MS1 run on AgCu₃Ru₂ (Amm2) (remark: doubtful: it includes the strain energy of another functional's geometry) finished: formation energy = 0.48 eV/atom
HSE06 hybrid DFT run on AgCaS₃Y(010) (P2₁/m), 7.8 Å thick film finished: mean distance to the nearest neighbour = 2.615 Å, distance between the film's outermost nuclei = 6.898 Å, shortest distance between two atoms = 2.507 Å
HSE06 hybrid DFT run on AlMo₂W (P4₂/mmc) finished: calculated band gap = 0.00 eV
PET-OMAD-S (machine-learned potential) run on IrNb₂Rh (P4/mmm), neutral rhodium-on-iridium antisite defect, relative to the pure elements, supercell of 32 atoms finished: formation energy = 0.21 eV
r2SCAN-L run on O₈Sr₂Ti₃ (C2/m), indium-on-titanium substitution (site 2 of 2), 1/6 substitution finished: net spin moment of the cell = 1 μB, largest spin moment on one atom = 0.396 μB
DFT-LDA run on AlAuS₂ (Ibam) (remark: doubtful: it includes the strain energy of another functional's geometry) finished: formation energy = -0.75 eV/atom
PET-OMat-S+D3(BJ) (machine-learned potential) run on Ag₂CdS₂Se₂Si (C2), tellurium-on-selenium substitution, 1/8 substitution finished: substitution energy = 0.51 eV
r2SCAN meta-GGA run on InS (Pnnm), germanium-on-sulfur substitution, 1/16 substitution finished: substitution energy = 2.89 eV
HSE06 hybrid DFT run on Au2Ag3In2 (C2/m), (100) surface, 9.6 Å film (remark: doubtful: it includes the strain energy of another functional's geometry) finished: surface energy = 0.76 J/m2
HSE06+D3 run on Hf₃S₂Se₃Te (Cm) finished: volume = 25.8 Å³/atom
r2SCAN meta-GGA run on Ga₂InP₃(100) (C2), 17.7 Å thick film finished: electron affinity = 3.93 eV
r2SCAN meta-GGA run on CaS₂Y (R3̄m), tantalum-on-calcium substitution, 1/7 substitution finished: density of states within about 0.4 eV of the Fermi level = 0.307 states/eV per atom
SCAN+rVV10 run on ordered Ta₀.₅Nb₀.₅W₀.₅Mo₀.₅ (Cmm2), zirconium-on-tantalum substitution, 1/9 substitution (remark: doubtful: it includes the strain energy of another functional's geometry) finished: substitution energy = 0.78 eV
HSE06+D3(BJ) run on In4Ga2Se5S (P3m1), neutral Ga-on-In antisite (site 1 of 4), 36-atom cell, from the pure elements (remark: doubtful: it includes the strain energy of another functional's geometry) finished: formation energy = -0.08 eV
r2SCAN meta-GGA run on As₂CaNi₂Y (P6₃/mmc), neutral yttrium vacancy, 36-atom simulation cell finished: density of states within about 0.4 eV of the Fermi level = 0.588 states/eV per atom
vdW-DF3-opt2 run on B₅GaN₆ (P6̄2m) finished: formation energy = -1.03 eV/atom
HSE06 hybrid DFT run on rock-salt InSe (Fm-3m), Hf substituting for In, 1 in 16 finished: density of states within about 0.4 eV of the Fermi level = 0.381 states/eV per atom
HSE03 run on CaSn₂Te₃(100) (Immm), 11.2 Å thick film finished: ionization potential = 4.21 eV
r2SCAN meta-GGA run on CoGa₃Ti₂ (P6₃/mmc) finished: formation energy = -0.46 eV/atom
r2SCAN meta-GGA run on BiO₆RaSb (C2) finished: energy of mixing from RaBi2O6 and RaSb2O6 in the P-31m structure = 4.033 meV/atom
r2SCAN meta-GGA run on CaGeMg (Pnma), arsenic-on-germanium substitution, 1/8 substitution finished: substitution energy = -0.74 eV
r2SCAN meta-GGA run on chalcopyrite AgInS2 (I-42d), As substituting for In, 1 in 10 finished: substitution energy = 2.65 eV
HSE12s run on Al₂CuHf₂Ni₃(112̄0) (P3m1), 4.1 Å thick film finished: density of states within about 0.2 eV of the Fermi level = 0.592 states/eV per atom
HSE06 hybrid DFT run on ordered Rb₀.₂K₀.₈F, (110) slab, thickness ≈ 11 Å, indexed as {321} in the underlying cubic cell, Tl substituted for the outermost K finished: calculated smallest direct gap = 5.907 eV
MACE-MPA-0 (machine-learned potential) run on In5Ga2As3Sb4 (Cm), neutral Ga vacancy (next to 3 As and 1 Sb), 42-atom cell, from the pure elements finished: formation energy = 1.49 eV
BLYP run on CuNbSn(010) (Pnma), 7.8 Å thick film finished: work function = 3.58 eV
rev-vdW-DF2 run on enargite AsCu₃S₄ finished: density of states within about 0.4 eV of the Fermi level = 0.234 states/eV per atom
GGA-PBEsol run on BaSr2Cu (R3m), Sc substituting for Sr (site 1 of 2), 1 in 14 finished: density of states within about 0.4 eV of the Fermi level = 1.100 states/eV per atom
PET-OMAD-S (machine-learned potential) run on ordered Ag₂CuAl₃.₅In₀.₅ (Pm), two dopants in close proximity finished: interaction energy of the pair (negative for attraction) = -0.028 eV
DD-RSH-CAM run on Bi₂O₂S₃Sr₂ (C2/m) finished: calculated widest gap near the Fermi level = 2.241 eV, calculated gap between filled and empty levels = 2.241 eV
r2SCAN meta-GGA run on B₂FeMn (Amm2) finished: lattice constant a = 2.928 Å, lattice constant b = 2.962 Å, lattice constant c = 7.657 Å, density = 6.621 g/cm³, mean distance to the nearest neighbour = 1.977 Å, shortest distance between two atoms = 1.779 Å
HSE06 hybrid DFT run on Sc2HfGe2 (P4/mbm), (100) surface, 3.6 Å film (remark: doubtful: it includes the strain energy of another functional's geometry) finished: surface energy = 1.92 J/m2